| formula | space group | theory | result |
|---|---|---|---|
| orthorhombic Au1 Cs2 Cu1 F8 | Immm, No. 71 | r²SCAN | closest Cu–F contact distance 1.76 Å; closest Au–F contact distance 1.93 Å; closest Cs–F contact distance 3.00 Å |
| hexagonal Ba3 La1 O9 Ru2 | P63/mmc, No. 194 | r²SCAN | principal EFG component Vzz at the La site -8.89 ×10²¹ V/m²; (Vxx − Vyy)/Vzz at the La site 0.00; unsigned quadrupole coupling constant (QCC) of La 44.3 MHz; highest NQR transition frequency for La 9.49 MHz; principal EFG component Vzz at the Ru site -10.1 ×10²¹ V/m²; (Vxx − Vyy)/Vzz at the Ru site 0.07 |
| orthorhombic Gd1 Ge1 Mn1 | Pnma, No. 62 | r²SCAN | principal EFG component Vzz at the Gd site 5.47 ×10²¹ V/m²; (Vxx − Vyy)/Vzz at the Gd site 0.32; unsigned quadrupole coupling constant (QCC) of Gd 168 MHz; highest NQR transition frequency for Gd 85.5 MHz; principal EFG component Vzz at the Mn site -1.87 ×10²¹ V/m²; (Vxx − Vyy)/Vzz at the Mn site 0.73 |
| LaCoGa2 | Cmcm | r²SCAN | number of 4s electrons per gallium atom in filled states 1.1; mean energy of the filled gallium 4s states measured from the Fermi level -6.72 eV; number of 4p electrons per gallium atom in filled states 2.1; mean energy of the filled gallium 4p states measured from the Fermi level -3.00 eV |